Computed values

the aqueous cleavage of the Ge-Si bond of Ge(SiH3)(OH)2-SiH3 (a cluster model of SiGe) by acid hydrolysis with H3O⁺, 3 further explicit waters, etchant at 1 mol/L, direct path with no adduct | r²SCAN-D4/SMD//B3LYP-D4 (remark: this method missed its lab check; probably too high, as the hydronium must stay beside the bond) | free energy of the pre-reaction complex with respect to the isolated reactants at 25 °C 17.1 kJ/mol | G(TS) − G(separated reactants) for Ge–O bond making, Ge–Si bond breaking and 3 H transfers at 25 °C 182.5 kJ/mol | relative Gibbs energy of the post-reaction complex (25 °C, separated reactants as zero) -0.9 kJ/mol